Task: estimate the r2SCAN meta-GGA result for Sc<sub>2</sub>ZrIr<sub>3</sub> (Cmmm).
Answer: magnitude of the Zr quadrupole coupling constant 14.1 MHz and highest zero-field quadrupole resonance frequency of the Zr nuclei 4.13 MHz

Task: estimate the r2SCAN meta-GGA result for MgAgGa (P-62m).
Answer: magnitude of the Ga quadrupole coupling constant 21.5 MHz and highest zero-field quadrupole resonance frequency of the Ga nuclei 11.0 MHz